## Al$_9$Co$_2$Sr (No. 191), Co-site Ni, substituted fraction x = 1/4
BEEF-vdW results
density of states within about 0.4 eV of the Fermi level: 0.241 states/eV per atom

## SnPdPtRh (No. 47), neutral antisite Pt on the Rh sublattice, 32-site supercell, all Δμ = 0 relative to the elemental phases
r2SCAN results
formation energy: -0.3 eV

## LiFeSiO4 (Pc), neutral O vacancy (site 3 of 4), 28-atom cell
HSE06 results
remark: doubtful
computed widest gap near the Fermi level: 1.891 eV

## GaYGe (No. 156), (11$\bar{2}$0) slab, 10.3 Å slab
r2SCAN+D3(BJ)-ATM results
remark: doubtful: the cells may differ in a second way, such as a distortion that only some of them made, so their differences needn't come from the stated change
surface energy: 1.1 J/m2

## Ga$_3$PtMg (No. 107), (100) slab, 5.7 Å slab
r2SCAN results
surface energy: 1.0 J/m2

## Ga$_6$InAs$_7$ (No. 8)
optB86b-vdW results
computed gap between filled and empty levels: 0.000 eV

## Ni$_5$MgP$_2$ (No. 71), (010) slab, 6.4 Å slab
BEEF-vdW results
remark: doubtful: it includes the strain energy of another functional's geometry
surface energy: 1.7 J/m2

## NbVO$_4$ (No. 60)
WC results
remark: doubtful: it includes the strain energy of another functional's geometry
formation energy: -2.7 eV/atom

## IrTi$_3$O (No. 63), (110) slab, 5.7 Å slab
r2SCAN results
density of states within about 0.4 eV of the Fermi level: 0.644 states/eV per atom

## ULiN$_2$ (No. 141)
mBEEF results
net magnetic moment: 0.2 μB/atom

## CuPd$_2$CoFe$_4$ (No. 123)
r2SCAN results
density of states within about 0.4 eV of the Fermi level: 0.782 states/eV per atom
spin polarisation near the Fermi level: -66.31 %
largest spin moment on one atom: 2.984 μB

## Zn$_6$MgO$_7$ (No. 8), Zn-site Ga (site 3 of 6), substituted fraction x = 1/18
r2SCAN results
lattice constant a: 14.05 Å
lattice constant b: 3.229 Å
lattice constant c: 7.897 Å
mean distance from the doped site to its 4 nearest neighbours: 1.875 Å
change in volume per atom: 0.563 %